Formula & Case & Method & Remark & Result \\
\hline
Sc–Kr pair (neutral atoms, isolated) & lowest electronic state found, classical scattering, repulsive part of the potential, vs. center-of-mass energy & scalar-relativistic Hartree-Fock & not checked against measurements & momentum-transfer cross section (at 100 eV) 4.49 Å²; momentum-transfer cross section (at 300 eV) 2.56 Å²; momentum-transfer cross section (at 1000 eV) 1.24 Å²; momentum-transfer cross section (at 3000 eV) 0.598 Å² \\
Si–Ta pair (neutral atoms, isolated) & lowest electronic state found, classical scattering, repulsive part of the potential, vs. center-of-mass energy & scalar-relativistic Hartree-Fock & not checked against measurements & momentum-transfer cross section (at 100 eV) 4.00 Å²; momentum-transfer cross section (at 300 eV) 2.43 Å²; momentum-transfer cross section (at 1000 eV) 1.24 Å²; momentum-transfer cross section (at 3000 eV) 0.631 Å² \\
Ca–Hf pair (neutral atoms, isolated) & lowest electronic state found, classical scattering, repulsive part of the potential, vs. center-of-mass energy & scalar-relativistic ωB97M-V & not checked against measurements & momentum-transfer cross section (at 100 eV) 4.29 Å²; momentum-transfer cross section (at 300 eV) 2.63 Å²; momentum-transfer cross section (at 1000 eV) 1.43 Å²; momentum-transfer cross section (at 3000 eV) 0.746 Å² \\
Se–Mo pair (neutral atoms, isolated) & lowest electronic state found, classical scattering, repulsive part of the potential, vs. center-of-mass energy & scalar-relativistic LDA & not checked against measurements & momentum-transfer cross section (at 100 eV) 4.52 Å²; momentum-transfer cross section (at 300 eV) 2.85 Å²; momentum-transfer cross section (at 1000 eV) 1.52 Å²; momentum-transfer cross section (at 3000 eV) 0.814 Å² \\
Na–Ge pair (neutral atoms, isolated) & lowest electronic state found, classical scattering, repulsive part of the potential, vs. center-of-mass energy & scalar-relativistic PBE0 & not checked against measurements & momentum-transfer cross section (at 100 eV) 2.87 Å²; momentum-transfer cross section (at 300 eV) 1.70 Å²; momentum-transfer cross section (at 1000 eV) 0.816 Å²; momentum-transfer cross section (at 3000 eV) 0.372 Å² \\
isolated neutral Al–Al diatomic system & lowest electronic state found, classical scattering, repulsive part of the potential, vs. center-of-mass energy & scalar-relativistic PBE0 & not checked against measurements & momentum-transfer cross section (at 100 eV) 2.58 Å²; momentum-transfer cross section (at 300 eV) 1.39 Å²; momentum-transfer cross section (at 1000 eV) 0.607 Å²; momentum-transfer cross section (at 3000 eV) 0.239 Å² \\
Co–Au pair (neutral atoms, isolated) & lowest electronic state found, classical scattering, repulsive part of the potential, vs. center-of-mass energy & scalar-relativistic CCSD(T) & not checked against measurements; less sure, as one determinant describes the pair poorly & momentum-transfer cross section (at 100 eV) 4.44 Å² \\
an isolated pair of neutral Br and Tc atoms & lowest electronic state found, classical scattering by the repulsive part of the potential, by centre-of-mass energy & scalar-relativistic CCSD(T) & not checked against measurements & momentum-transfer cross section (at 100 eV) 4.64 Å²; momentum-transfer cross section (at 300 eV) 2.96 Å²; momentum-transfer cross section (at 1000 eV) 1.59 Å²; momentum-transfer cross section (at 3000 eV) 0.836 Å² \\
Pd–Sb pair (neutral atoms, isolated) & lowest electronic state found, classical scattering, repulsive part of the potential, vs. center-of-mass energy & scalar-relativistic MP2 & not checked against measurements & momentum-transfer cross section (at 100 eV) 5.31 Å²; momentum-transfer cross section (at 300 eV) 3.51 Å² \\
an isolated pair of neutral C and Sb atoms & lowest electronic state found, classical scattering by the repulsive part of the potential, by centre-of-mass energy & scalar-relativistic CCSD(T) & not checked against measurements & momentum-transfer cross section (at 100 eV) 2.87 Å²; momentum-transfer cross section (at 300 eV) 1.62 Å²; momentum-transfer cross section (at 1000 eV) 0.776 Å²; momentum-transfer cross section (at 3000 eV) 0.336 Å² \\
an isolated pair of neutral Li and Zr atoms & lowest electronic state found, classical scattering by the repulsive part of the potential, by centre-of-mass energy & scalar-relativistic CCSD(T) & not checked against measurements & momentum-transfer cross section (at 100 eV) 2.05 Å²; momentum-transfer cross section (at 300 eV) 1.03 Å²; momentum-transfer cross section (at 1000 eV) 0.434 Å²; momentum-transfer cross section (at 3000 eV) 0.160 Å² \\
Li–Ni pair (neutral atoms, isolated) & lowest electronic state found, classical scattering, repulsive part of the potential, vs. center-of-mass energy & scalar-relativistic ωB97M-V & not checked against measurements & momentum-transfer cross section (at 100 eV) 1.42 Å²; momentum-transfer cross section (at 300 eV) 0.730 Å²; momentum-transfer cross section (at 1000 eV) 0.301 Å²; momentum-transfer cross section (at 3000 eV) 0.117 Å² \\
P–W pair (neutral atoms, isolated) & lowest electronic state found, classical scattering, repulsive part of the potential, vs. center-of-mass energy & scalar-relativistic ωB97M-V & not checked against measurements & momentum-transfer cross section (at 100 eV) 3.98 Å²; momentum-transfer cross section (at 300 eV) 2.47 Å²; momentum-transfer cross section (at 1000 eV) 1.29 Å²; momentum-transfer cross section (at 3000 eV) 0.661 Å² \\
He–Ga pair (neutral atoms, isolated) & lowest electronic state found, classical scattering, repulsive part of the potential, vs. center-of-mass energy & scalar-relativistic ωB97M-V & not checked against measurements & momentum-transfer cross section (at 100 eV) 1.31 Å²; momentum-transfer cross section (at 300 eV) 0.611 Å²; momentum-transfer cross section (at 1000 eV) 0.234 Å²; momentum-transfer cross section (at 3000 eV) 0.0851 Å² \\
As–Pt pair (neutral atoms, isolated) & lowest electronic state found, classical scattering, repulsive part of the potential, vs. center-of-mass energy & scalar-relativistic MP2 & not checked against measurements & momentum-transfer cross section (at 100 eV) 4.71 Å²; momentum-transfer cross section (at 300 eV) 3.13 Å²; momentum-transfer cross section (at 1000 eV) 1.77 Å²; momentum-transfer cross section (at 3000 eV) 0.984 Å² \\
Ne–Xe pair (neutral atoms, isolated) & lowest electronic state found, classical scattering, repulsive part of the potential, vs. center-of-mass energy & scalar-relativistic ωB97M-V & the same calculation in r2SCAN missed its lab check on noble gases' repulsion below 80 eV & momentum-transfer cross section (at 100 eV) 3.62 Å²; momentum-transfer cross section (at 300 eV) 2.16 Å²; momentum-transfer cross section (at 1000 eV) 1.06 Å²; momentum-transfer cross section (at 3000 eV) 0.494 Å² \\
B–Nb pair (neutral atoms, isolated) & lowest electronic state found, classical scattering, repulsive part of the potential, vs. center-of-mass energy & scalar-relativistic ωB97M-V & not checked against measurements & momentum-transfer cross section (at 100 eV) 2.35 Å²; momentum-transfer cross section (at 300 eV) 1.34 Å²; momentum-transfer cross section (at 1000 eV) 0.605 Å²; momentum-transfer cross section (at 3000 eV) 0.256 Å² \\
an isolated pair of neutral Mg and In atoms & lowest electronic state found, classical scattering by the repulsive part of the potential, by centre-of-mass energy & scalar-relativistic Hartree-Fock & not checked against measurements & momentum-transfer cross section (at 100 eV) 3.73 Å²; momentum-transfer cross section (at 300 eV) 2.26 Å²; momentum-transfer cross section (at 1000 eV) 1.11 Å²; momentum-transfer cross section (at 3000 eV) 0.525 Å² \\
Xe–Pt pair (neutral atoms, isolated) & lowest electronic state found, classical scattering, repulsive part of the potential, vs. center-of-mass energy & scalar-relativistic LDA & not checked against measurements & momentum-transfer cross section (at 100 eV) 5.69 Å²; momentum-transfer cross section (at 300 eV) 3.83 Å²; momentum-transfer cross section (at 1000 eV) 2.25 Å²; momentum-transfer cross section (at 3000 eV) 1.27 Å² \\
an isolated pair of neutral P and Fe atoms & lowest electronic state found, classical scattering by the repulsive part of the potential, by centre-of-mass energy & scalar-relativistic MP2 & not checked against measurements; far from CCSD(T), as second order isn't enough & momentum-transfer cross section (at 100 eV) 2.82 Å²; momentum-transfer cross section (at 300 eV) 1.76 Å²; momentum-transfer cross section (at 1000 eV) 0.875 Å²; momentum-transfer cross section (at 3000 eV) 0.403 Å² \\
an isolated pair of neutral Fe and Sn atoms & lowest electronic state found, classical scattering by the repulsive part of the potential, by centre-of-mass energy & scalar-relativistic ωB97M-V & not checked against measurements & momentum-transfer cross section (at 100 eV) 4.45 Å²; momentum-transfer cross section (at 300 eV) 2.76 Å²; momentum-transfer cross section (at 1000 eV) 1.46 Å²; momentum-transfer cross section (at 3000 eV) 0.779 Å² \\
V–Ag pair (neutral atoms, isolated) & lowest electronic state found, classical scattering, repulsive part of the potential, vs. center-of-mass energy & scalar-relativistic r²SCAN & not checked against measurements & momentum-transfer cross section (at 100 eV) 4.03 Å²; momentum-transfer cross section (at 300 eV) 2.49 Å²; momentum-transfer cross section (at 1000 eV) 1.38 Å²; momentum-transfer cross section (at 3000 eV) 0.721 Å² \\
Mg–Zn pair (neutral atoms, isolated) & lowest electronic state found, classical scattering, repulsive part of the potential, vs. center-of-mass energy & scalar-relativistic r²SCAN & not checked against measurements & momentum-transfer cross section (at 100 eV) 2.89 Å²; momentum-transfer cross section (at 300 eV) 1.71 Å²; momentum-transfer cross section (at 1000 eV) 0.821 Å²; momentum-transfer cross section (at 3000 eV) 0.376 Å² \\
Ga–Ge pair (neutral atoms, isolated) & lowest electronic state found, classical scattering, repulsive part of the potential, vs. center-of-mass energy & scalar-relativistic PBE0 & not checked against measurements & momentum-transfer cross section (at 100 eV) 3.67 Å²; momentum-transfer cross section (at 300 eV) 2.34 Å²; momentum-transfer cross section (at 1000 eV) 1.30 Å²; momentum-transfer cross section (at 3000 eV) 0.662 Å² \\